DFT results

PBEsol+DMFT gives cubic dititanium carbide a largest screened d-shell local moment in the paramagnetic phase of 0.055 μB, a largest instantaneous d-shell magnetic moment of 1.565 μB and a m*/m_band of 1.125.